DFT results

crystal; symmetry; system; theory; formation energy [eV per atom]; measured
Li2Mn3I8; R-3m; -; r2SCAN+rVV10; -0.94; -
MnV2O5; Cmcm; -; r2SCAN+rVV10; -2.50; -
Fe2Al; P-3m1; -; r²SCAN; -0.14; -
TiNb3C4; Cmmm; -; LDA; -0.73; -
Na2Al2Si3O10·3H2O; Cc; -; r²SCAN; -2.30; -
Hf24VGe15; Imm2; -; PBEsol; -0.70; -
SrTmF5; C2/c; -; r²SCAN; -4.44; -
frankdicksonite (barium difluoride); -; -; HSE06; -4.04; formation enthalpy -1200 kJ/mol (298 K)
ScTiO; P3m1; spin polarization neglected; r²SCAN; -1.98; -
Ba2GeSe; Cmcm; -; r²SCAN; -1.52; -
LaZn3Ge; I4mm; -; r²SCAN; -0.54; -
ZrTi2Ga5; I4/mmm; -; r2SCAN+rVV10; -0.56; -
MgNiIn4; Cmcm; -; r²SCAN; -0.10; -
Ta2NbRh3; Pmma; -; r²SCAN; -0.48; -
LiIn(CN2)2; Pbcn; -; HSE06; -0.17; -
K3Au3I8; C2/c; -; r2SCAN+rVV10; -0.76; -
monoclinic nickel diphosphide; -; -; r²SCAN; -0.42; formation enthalpy -129.3 kJ/mol (298 K, relative to white phosphorus)
In5Bi3; I4/mcm; -; PBEsol; 0.02; -
PtGeSe; Pca21; -; r2SCANh; -0.66; -
GeSi3O8; P3221; -; HSE06; -2.61; -
LiLaAuGe2; I-4m2; -; r²SCAN; -0.78; -
Ga7Al8PbSb16; P1; -; HSEsol; -0.20; -
ScTaRu2; Fm-3m; -; r2SCAN+rVV10; -0.68; -
HfCoSi; Pnma; -; r²SCAN; -0.80; -